Computed values

BaPdP (P63/mmc, #194)
functional: r2SCAN
volume: 24 Å³/atom